Formula	Method	Remark	Result
SiC (110) (F-43m) covered by fcc Co (110)	r2SCAN+rVV10	-	shortest distance across 1.99 Å; interface dipole -0.71 eV
Si3Ge (112) [diamond structure (110)]/ZnSiAs2 (110) junction	r2SCAN+rVV10 with dielectric-dependent hybrid r2SCAN band edges	not checked against measurements	valence offset (film less substrate) 0.37 eV; conduction offset (film less substrate) -0.60 eV
Ta3Pt/a-ZrO2	r2SCAN with HSE06 band edges	a learned potential made the glass; doubtful	hole barrier 4.002 eV
Ca4As2O (101) covered by Cu2MgSiSe4 (010)	r2SCAN+rVV10	-	work of separation 0.92 J/m²; shortest distance across 2.21 Å; interface dipole 1.65 eV
Cu3TaS4 (100) covered by ZnO (11-20)	r2SCAN+rVV10	-	work of separation 0.80 J/m²; shortest distance across 1.85 Å; interface dipole -0.02 eV
Pd7Se2 (001)/AgAlSe2 (101)	r2SCAN+rVV10 with HSE06 band edges	this method failed a lab check: a barrier's change between two metals on one substrate	electron barrier 1.17 eV; hole barrier 1.14 eV
Fd-3m Bi2Ru2O7(111) on P63/mmc BN(0001)	r2SCAN+rVV10	-	shortest distance across 2.93 Å; interface dipole 0.40 eV
crystalline Ag3Pt/a-HfSiO4, with 2 O/nm² at the interface	r2SCAN with HSE06 band edges	a learned potential made the glass; doubtful	hole barrier 2.951 eV